According to PBEsol on HSE06 geometries, Mo at an interstitial site (Mo_{i}) in α-gallium nitride (charge +1, spin 1/2, about C3v symmetry, nucleus: Ga with 4 N at 1.93 to 1.95 Å, 3.78 Å from the atom with the most spin, mean of 3 alike) (remark: the isotropic part lacks core polarization) has an isotropic ⁶⁹Ga hyperfine coupling a of 31.9 MHz and an axial ⁶⁹Ga hyperfine coupling b (A∥ = a + 2b) of 2.08 MHz.